DFT results

Calculations on vacancy-mediated migration of Sb in cubic Al [Fm3̄m] (substitutional on the Al site, paired with V_Al) with r2SCAN yield a μ(Sb) at the transition state of 0 μB, a V_rel (saddle point) of 11.1 Å^3 and a shortest Sb–Al separation in the transition-state geometry of 2.83 Å.